When the reaction Nb(CH3)Cl2* → Nb(CH3)Cl* + Cl* on Si-terminated NbSi2(10-12) is calculated with optB88-vdW//rev-vdW-DF2 (remark: this method puts whole depositions too far uphill; the surface itself rearranges), the ΔE_r (each adsorbed species calculated separately) is 0.04 eV.

When the reaction CH2CCH* → CH2CC* + H* on Cu(111) is calculated with RPBE//rev-vdW-DF2 (remark: not checked against measurements), the ΔE_r (each adsorbed species calculated separately) is 0.42 eV.

We ran rev-vdW-DF2 on cleavage of iodine from surface-bound MoOI2, with MoOI and I both staying adsorbed, on tetragonal MoSi2(112) terminated by silicon (remark: this method puts whole depositions too far uphill) and found that its ΔE_r (each adsorbed species calculated separately) is -0.42 eV.

We ran RPBE//r²SCAN+rVV10 on the etch step (*Ge)SiF3 + *Ge-F → *Ge + *Ge + SiF4(g) (SiF4 leaving, with a neighbour's F; once the site has reacted with 2 F2) on 2×1-reconstructed Si0.5Ge0.5(100) surface, one F per dimer atom (one Si at the site coordinated before the step to F at 1.56, 1.59 and 1.59 Å and Ge at 2.36 Å, 1.22 nm² simulation cell) (remark: not checked against measurements; one random arrangement of the alloy) and found that its surface reaction energy before product desorption is -1.36 eV.

We ran HSE06-D3(BJ)//r²SCAN+rVV10 on the reaction SiH2* → SiH* + H* (decomposition of an adsorbed fragment; the group's H moves to a surface Ge atom that is two bonds from its site) bridging the two atoms of one dimer (Ge and Ge) on otherwise clean Ge(001)-2×1, strained by +1.5% in its plane (2.64 nm² cell) (remark: not checked against measurements) and found that its energy of the products relative to the reactants is 0.31 eV.

We ran rev-vdW-DF2//r²SCAN+rVV10 on the reaction Mo(CO)6 → Mo(CO)5* + CO at a full inhibitor layer of trichloro(propyl)silane (bound by Si(nPr)Cl3 + H* → SiC3H7Cl2* + HCl; 2.7 per nm²), less one molecule per cell, on amorphous Al2O3 with 7.2 OH per nm² (1.11 nm² cell) (remark: not checked against measurements; one patch of a glass that a learned potential made; the slab has a lower form) and found that its reaction energy to the adsorbed products, relative to the separated reactants is 0.31 eV.

We ran rev-vdW-DF2//r²SCAN+rVV10 on the reaction O-[C3H9Si]* + HfCp2Me2 → O-Hf(C5H5)2Me* + [C3H9Si]Me (HfCp2Me2 = bis(cyclopentadienyl)dimethylhafnium) at a full inhibitor layer of (dimethylamino)trimethylsilane (bound by SiMe3(NMe2) + H* → SiC3H9* + C2H7N; 2.8 per nm²) on amorphous SiO2 with 4.1×10¹⁴ OH/cm² (1.45 nm² of surface per supercell) (remark: not checked against measurements; one patch of a glass that a learned potential made; the slab has a lower form) and found that its reaction energy to the adsorbed products, relative to the separated reactants is 0.07 eV and its ΔE_rxn (separated reactants → separated products) is -0.62 eV.

We ran r²SCAN+rVV10 on the reaction AcOH → OAc* + H* (by O-H scission; AcOH = acetic acid) on model native oxide of Cu: Cu2O(100), bridging OH coverage 5.6 per nm² (1.43 nm² of surface per supercell) (remark: not checked against measurements) and found that its reaction energy to the adsorbed products, relative to the separated reactants is -0.54 eV.

When the surface reaction CH2C(O)CHC(C)O(ads) + O(ads) → CH2C(O)CC(C)O(ads) + OH(ads) on Mo(321) is calculated with optB88-vdW//rev-vdW-DF2 (remark: not checked against measurements), the ΔE_r (each adsorbed species calculated separately) is 0.90 eV.

When the reaction acac* + O* → CH3C(O)CHC(CH2)O* + OH* on Ni(111) (acac: acetylacetonate) is calculated with RPBE//rev-vdW-DF2 (remark: not checked against measurements), the ΔE_r (each adsorbed species calculated separately) is 0.23 eV.

When cleavage of hydrogen from surface-bound CH3NH, with CH3N and H both staying adsorbed, on tetragonal WSi2(112) terminated by silicon is calculated with r²SCAN+rVV10//rev-vdW-DF2 (remark: not checked against measurements), the ΔE_r (each adsorbed species calculated separately) is -0.12 eV.

We ran RPBE//rev-vdW-DF2 on the reaction Ru(cod)(CO)3* → Ru(cod)(CO)2* + CO* on Ru(0001) (cod: 1,5-cyclooctadiene) (remark: this method puts whole depositions too far uphill; a ligand is bound by another atom than usual) and found that its ΔE_r (each adsorbed species calculated separately) is -0.80 eV.

When splitting of chemisorbed Al(C2H5)2Br into adsorbed Al(C2H5)2 and a bromine adatom on Al-terminated Al3Ta(110) is calculated with RPBE//rev-vdW-DF2 (remark: this method puts whole depositions too far uphill), the ΔE_r (each adsorbed species calculated separately) is 0.17 eV.

When the etch step SF4(g) → F (on 1 Mg) + SF3 (on 2 Mg and 1 O) (SF4 breaking its S-F bond) on clean MgO(100) surface (simulation box with 1.41 nm² in-plane area) is calculated with HSE06-D3(BJ)//r²SCAN+rVV10 (remark: not checked against measurements), the relative energy of the product (separated reactants = 0) is -0.94 eV.

We ran RPBE//rev-vdW-DF2 on Mo(HCl)NCl* → MoNCl* + HCl* on the Mo/N-terminated β-Mo2N(001) surface (remark: this method puts whole depositions too far uphill) and found that its ΔE_r (each adsorbed species calculated separately) is 0.01 eV.

When the reaction Rh(C2H5)(PF3)2* → Rh(PF3)2* + C2H5* on Rh(111) is calculated with RPBE//rev-vdW-DF2 (remark: this method puts whole depositions too far uphill), the ΔE_r (each adsorbed species calculated separately) is -0.11 eV.

We ran r²SCAN+rVV10//rev-vdW-DF2 on CH2CH(ads) → C2H2(ads) + H(ads) on the Ir(211) surface (remark: not checked against measurements) and found that its ΔE_r (each adsorbed species calculated separately) is -0.59 eV.

We ran rev-vdW-DF2 on splitting of chemisorbed SiF3N(CH3)2 into adsorbed SiF2N(CH3)2 and a fluorine adatom on Si-terminated Mo3Si(110) (remark: not checked against measurements) and found that its ΔE_r (each adsorbed species calculated separately) is -0.77 eV.

When Al(CH3CH(CH2)CH3)2* + RuCl4* → Al(CH3CH(CH2)CH3)2Cl* + RuCl3* on the Al-terminated RuAl(100) surface is calculated with optB88-vdW//rev-vdW-DF2 (remark: this method puts whole depositions too far uphill; a bond is so stretched that an adsorbate may be little more than its pieces), the ΔE_r (each adsorbed species calculated separately) is -0.73 eV.

When the reaction Al(iPr-amd)* → Al* + iPr-amd* on Co(0001) (iPr-amd: N,N'-diisopropylacetamidinate) is calculated with rev-vdW-DF2 (remark: this method puts whole depositions too far uphill), the ΔE_r (each adsorbed species calculated separately) is 1.08 eV.

When the reaction TiCpCl* → TiCl* + (Cp)* on Al-terminated Al3Ti(110) is calculated with rev-vdW-DF2 (remark: this method puts whole depositions too far uphill), the ΔE_r (each adsorbed species calculated separately) is 1.23 eV.

When bond scission in adsorbed SiHCl3 yielding SiHCl2* + Cl* on the Si/Ti-terminated (131) plane of the C54 polymorph of TiSi2 (Miller indices for a < b < c) is calculated with rev-vdW-DF2 (remark: not checked against measurements), the ΔE_r (each adsorbed species calculated separately) is -2.17 eV.

We ran RPBE//rev-vdW-DF2 on the reaction chd* → cyclo[CH2CHCHCHCHCH]* + H* on Al-terminated γ-TiAl(110) (chd: 1,3-cyclohexadiene) (remark: not checked against measurements) and found that its ΔE_r (each adsorbed species calculated separately) is -0.10 eV.

When the reaction N(CH3)2* → CH3NCH2* + H* on Si-terminated TiSi(210) (axes b < c < a) is calculated with r²SCAN+rVV10//rev-vdW-DF2 (remark: not checked against measurements), the ΔE_r (each adsorbed species calculated separately) is 0.16 eV.